Formula  Symmetry  Theory  Result  experiment
Al2Mo3O12  P21/c  r²SCAN0  lattice constant a 15.379 Å; lattice constant b 9.019 Å; lattice constant c 15.343 Å; cell angle β 109.05 degrees  -
L21 MnCo2Si  -  r²SCAN  lattice constant a 5.591 Å  a = 5.656 Å (L21 full Heusler)